1. CH<sub>3</sub>C(O)O adsorbed on the Ru(10-15) surface: rev-vdW-DF2 minimum bond length from adsorbed-species oxygen to surface ruthenium 2.05 Å, max. C-H bond length (adsorbate) 1.10 Å, intra-adsorbate C–C bond length 1.50 Å, internal C-O bond length of the adsorbate 1.28 Å